Computed values

GGA-PBEsol run on P6_3mc ZnS, relaxed lattice, no epitaxial constraint (remark: the same calculation in HSE06 missed its lab check) finished: calculated band gap = 2.16 eV
HSE06 on r2SCAN+rVV10 geometries run on polar o-HfO2 with 3.12% of the cations replaced by Ca and 1.56% of the O sites left vacant as compensation, (111) film, -3% biaxial strain, Hf31CaO63 SQS cell, homogeneous polarization switching with polar and spacer layers interchanged finished: calculated band gap (at the transition state) = 5.44 eV
HSE06 on r2SCAN+rVV10 geometries run on polar orthorhombic Hf0.5Zr0.5O2 (space group 29) with a cation-site Ti fraction of 6.25%, film orientation (111), +3% biaxial strain, Hf15Zr15Ti2O64 simulation cell, one quasi-random structure (remark: not checked against measurements) finished: calculated band gap (counting any defect levels) = 4.72 eV
HSE06 on r2SCAN+rVV10 geometries run on zincblende AlN with 25% Sb cation substitution, cell and ions relaxed to zero stress, single Al36Sb12N48 SQS cell (remark: this method missed its lab check) finished: calculated band gap (counting any defect levels) = 1.31 eV
HSE run on P21/c monoclinic phase of HfO2 with Sc dopants on 12.5% of cation sites and Ta co-dopants on 12.5%, cell and ions relaxed to zero stress, single Hf24Sc4Ta4O64 SQS cell (remark: not checked against measurements) finished: calculated band gap (counting any defect levels) = 5.03 eV
DFT-LDA run on P42/nmc tetragonal Hf0.5Zr0.5O2, Be on 3.12% of cation sites, compensating O vacancies on 1.56% of O sites, in-plane cell vectors of the polar phase's (001) plane scaled by -2% biaxial strain, own orientation of lowest energy, one special quasi-random Zr16Hf15BeO63 cell (remark: not checked against measurements) finished: calculated band gap (counting any defect levels) = 4.04 eV
HSE06 on r2SCAN+rVV10 geometries run on rock salt ZnO with Be on 25% of the cation sites, stress-free, one quasi-random Zn36Be12O48 cell (remark: this method missed its lab check) finished: calculated band gap (counting any defect levels) = 3.24 eV
HSE06 on r2SCAN+rVV10 geometries run on ZnO in the NaCl (B1) structure containing 4.17% calcium on the metal sites, cell and ions relaxed to zero stress, single Zn46Ca2O48 SQS cell (remark: this method missed its lab check) finished: calculated band gap (counting any defect levels) = 2.90 eV
HSE run on La–Y co-doped polar o-phase ZrO2 (Pca2_1) with La on 3.12% and Y on 3.12% of cation sites, compensated by vacancies on 1.56% of O sites, cell and ions relaxed to zero stress, single Zr30LaYO63 SQS cell (remark: not checked against measurements) finished: calculated band gap (counting any defect levels) = 4.92 eV
HSE06 on r2SCAN+rVV10 geometries run on GaN:Gd (16.7 cat%), layered hexagonal structure with the layers fixed flat, Ga40Gd8N48 SQS supercell, one configuration, coherent with wurtzite (0001) at +3% biaxial strain (remark: this method missed its lab check; 4f levels left out) finished: calculated band gap (counting any defect levels) = 2.37 eV
HSE run on wurtzite-type GaN with lutetium substituted on 4.17% of the cation sites, cell and ions relaxed to zero stress, single Ga46Lu2N48 SQS cell (remark: this method missed its lab check) finished: calculated band gap (counting any defect levels) = 3.24 eV
HSE06 on r2SCAN+rVV10 geometries run on 4-layer stack of InSe in AbbA CaaC BccB CbbC stacking, site order: bottom to top, uppercase = anion (remark: not checked against measurements) finished: calculated band gap = 1.51 eV